Calculated properties

Ca1 Si24 Ta11 (C2) | DFT (r2SCAN) | volume: 14.7 Å³ per atom
Ag1 Cu4 Dy1 (F-43m) | DFT (r2SCAN) | volume: 14.7 Å³ per atom
AgZn2O(BO3) (P21/c) | hybrid DFT (HSE06) | volume: 13.4 Å³ per atom
As1 Cu2 O7 V1 (P-1) | r2SCAN+U+rVV10 | volume: 12.6 Å³ per atom
La1 O6 Sb1 Ti1 (P312) | DFT (r2SCAN) | volume: 13.6 Å³ per atom
Ag8 Ge4 Hg3 Mn1 O16 (Imm2) | HSEsol | volume: 14.5 Å³ per atom
Hg16Cd15AuO16Se16 (P1) | DFT (r2SCAN) | volume: 21.4 Å³ per atom
Ge2 K2 O7 Pb2 (P-3) | r2SCAN+rVV10 | volume: 17.2 Å³ per atom